| compound | method | energy relative to the CsCl type structure [meV/atom] |
|---|---|---|
| NaCl-type caesium bromide | SCAN+rVV10 | 34.84 |